DFT results

body-centered cubic Ru | GFN1-xTB (tight binding) | energy relative to hcp: 557.0 meV atom⁻¹
Ti in Fm-3m, cubic | DFT-LDA (remark: doubtful: it includes the strain energy of another functional's geometry) | energy relative to hcp: 51.53 meV atom⁻¹